r2SCAN+rVV10//rev-vdW-DF2 run on MoO₂(acac)2* → MoO(acac)2* + O* step on the (110) facet of Mo with a preadsorbed H layer of 4.6 per nm², 1.75 nm² cell, acac: acetylacetonate (remark: the same calculation in rev-vdW-DF2 missed its lab check on clean surfaces' barriers; an adsorbed state may be short-lived) finished: E_a from the adsorbed reactant = 0.27 eV
binary-encounter-Bethe (BEB) theory on G0W0 levels//ωB97X-D3(BJ) run on gaseous TeOF, name: fluorooxotellurium (remark: not checked against measurements) finished: ionization rate constant K_iz for Maxwellian electrons at T_e = 2 eV = 1.5e-16 m³/s, ionization rate constant K_iz for Maxwellian electrons at T_e = 3 eV = 1.3e-15 m³/s, ionization rate constant K_iz for Maxwellian electrons at T_e = 5 eV = 8.5e-15 m³/s, ionization rate constant K_iz for Maxwellian electrons at T_e = 10 eV = 4.6e-14 m³/s
r²SCAN run on amorphous Ga2O3, O atom (bonded to 3 Ga; 2.85 Å from the defect) at interstitial H (charge -1; as a hydroxyl; nearest metals Ga at 2.4 Å, Ga at 2.6 Å, Ga at 2.8 Å, Ga at 2.8 Å and Ga at 2.9 Å) (remark: not checked against measurements; a learned potential made the glass; metals trap two of the electrons; without the cell's charged background, about 0.2 eV higher per unit of positive charge; with the core hole its sign may differ) finished: initial-state oxygen 1s core-electron binding energy minus its mean value in the film without defects = 0.04 eV, defect-induced initial-state shift in the O 1s binding energy of the same atom = -0.05 eV
HSE06 run on H-decorated N vacancy near the interface of Al₀.₂₅Ga₀.₇₅N grown pseudomorphically on GaN(0001), 1.6 Å into the Al0.25Ga0.75N from interface 2, the N face, (000-1), of GaN against Al0.25Ga0.75N (remark: one site in one model; a metastable level; the passivant doesn't stay bonded at the defect; this method missed its lab check) finished: E_t − E_v (+2/+1), GaN = 2.45 eV
LAK ΔSCF on r2SCAN geometries run on amorphous In-Ga oxide (In:Ga = 1:1), In atom (neighbours O at 2.07, 2.10, 2.12, 2.30 and 2.32 Å; nearest metal In at 3.18 Å; 1.93 Å from the defect) at an O vacancy (charge +2; the missing O was bonded to 2 In and 1 Ga; nearest metals In at 1.9 Å, In at 2.3 Å, Ga at 2.6 Å, Ga at 3.1 Å and In at 3.2 Å) (remark: not checked against measurements; a learned potential made the glass; without the cell's charged background, about 0.2 eV higher per unit of positive charge) finished: In 3d binding energy relative to the average for indium in the defect-free film = 0.41 eV
HSE06-D3(BJ)//r2SCAN+rVV10 run on bare GaAs(110), etch step (*AsH)(*F)GaF2 → the surface without it + GaF3(g) (GaF3 leaving; once the site has reacted with 3 HF), 1.35 nm² cell (remark: its k-points omit Γ, so the gap may be too wide) finished: theoretical pre-reaction bandgap of the thin slab with surface states = 2.10 eV, slab HOMO energy vs. vacuum before the reaction step = -6.24 eV, E_LUMO − E_vac of the slab before reaction = -4.14 eV, theoretical E_g (thin slab with surface states, after the step, any gaseous product desorbed) = 2.06 eV, E_HOMO − E_vac of the slab (after the step, any gaseous product desorbed) = -5.41 eV, lowest unoccupied orbital energy ε_LUMO of the slab relative to E_vac (post-step, any volatile product removed) = -3.35 eV
r2SCAN+rVV10 run on bare (100) facet of MgO, ligand transfer O* + SOF2 → O-SOF* + F*, which hands F to a top Mg atom (originally bonded to 5 O), 1.41 nm² supercell (remark: not checked against measurements) finished: reactant adsorption energy before reaction (negative means binding) = -1.77 eV, reaction energy from the separated reactants to the product, at the best site found = -1.21 eV
r2SCAN-D4//ωB97X-D3(BJ) run on the gas-phase dissociative ionization e⁻ + HfBr(NMe2)2 → HfBr(NMe2) + NMe2⁺ (rearranged) + 2 e⁻ (remark: not checked against measurements; the spin-orbit correction may lower a closed shell slightly too much) finished: E_th (thermochemical, 0 K) = 9.96 eV
PBEsol run on aluminum (Al) (Fm3̄m), Sn randomly substituted for Al, concentration of 25.0 per 100 host sites (remark: the lattice partly rebuilt itself on relaxing; a cell changed shape, which a film might not allow) finished: minimum Sn–Sn nearest-neighbor distance = 2.96 Å, shortest Sn–Al distance = 2.76 Å, minimum Al–Al nearest-neighbor distance = 2.60 Å
PBEsol (partly with r2SCAN force constants) + T-matrix and Boltzmann transport run on cubic indium oxide, Mn_In center, C2-symmetric In site, charge +2, 2 unpaired electrons, free-carrier scattering excluded, 1×10²⁰ defects cm⁻³ (remark: the same calculation in r2SCAN missed its lab check on dopants that give free carriers; the defect's scattering is probably a little low; leaves out scattering by the defect's spin or reorientation) finished: lattice thermal conductivity at room temperature with defect scattering from force-constant changes only = 11.1 W/m-K
CCSD(T)//ωB97X-D3(BJ) run on exchange reaction SiHCl(CH₃)₂(g) + Al(CH₃)₃(g) → SiH(CH₃)₃(g) + Al(CH₃)₂Cl(g) (remark: not checked against measurements) finished: ΔH of reaction at 298 K = -68.4 kJ mol⁻¹
rev-vdW-DF2 run on reaction Al(CH₃CH(CH₂)CH₃)F* → AlF* + CH₃CH(CH₂)CH₃* on Al-terminated D023-ZrAl₃(110) finished: breaking Al-C bond distance at the TS = 2.37 Å, ν_imag of the transition state (magnitude, slab frozen) = 16 1/cm, net charge on the adsorbate at the saddle point (Bader partitioning) = -0.76 e, ZPE correction to E_a,fwd = -0.02 eV
r2SCAN+rVV10//rev-vdW-DF2 run on AlH3(N(CH3)3) adsorbed on Al/Sc-terminated Al3Sc(111) precovered with 7.7 Br per nm², supercell area of 1.16 nm² (remark: the same calculation in rev-vdW-DF2 missed its lab check on clean surfaces; an adsorbed state may be short-lived; only a state on top of the layer, and a chemisorbed one may have been missed; it may split as it lands) finished: ΔE_ads (negative for stable adsorption) = -0.40 eV
HSE06 on r2SCAN geometries run on a-Ga-Zn-O (cation ratio Ga:Zn = 1:2), Zn atom (bonded to 4 O; 2.42 Å from the defect) at interstitial H (charge -1; as a hydroxyl; nearest metals Zn at 2.4 Å, Zn at 2.4 Å, Zn at 2.7 Å, Zn at 2.9 Å and Ga at 3.3 Å) (remark: such values missed their lab check; a learned potential made the glass; metals trap two of the electrons, and in HSE06 such forms are almost never as stable as charge +1; includes a lasting rearrangement of the glass) finished: ⁶⁷Zn NQCC (C_Q) = 17.0 MHz
rev-vdW-DF2 run on CH2C(CH2)N adsorbed on Ni/Si-terminated NiSi(010) (axes b < a < c) finished: nearest surface Si distance from adsorbate C = 1.97 Å, nearest surface Ni distance from adsorbate C = 2.12 Å, nearest surface Si distance from adsorbate N = 1.80 Å, longest intra-adsorbate C-H bond length = 1.10 Å, longest C-C bond length in the adsorbate = 1.50 Å, internal C-N bond length of the adsorbate = 1.38 Å
r2SCAN ΔSCF run on HfZrO4 (Pc), N on O's site next to Ti on Hf's site, polar orthorhombic phase, Hf and Zr in alternate (001) planes, charge -1, on the O site with 2 Hf at 2.12 to 2.24 Å and 2 Zr at 2.15 to 2.26 Å, atom: N with 1 Ti at 1.90 Å, 2 Zr at 2.15 to 2.26 Å and 1 Hf at 2.23 Å, part of the defect (remark: such values missed their lab check) finished: N 1s binding energy minus that of nitrogen substituting for oxygen in charge state -1 = 0.28 eV, initial-state contribution to the N 1s core-level shift relative to substitutional N on the O site in charge state -1 = 0.46 eV, core-hole screening contribution to the N 1s binding-energy shift with respect to substitutional N_O with charge -1 = -0.18 eV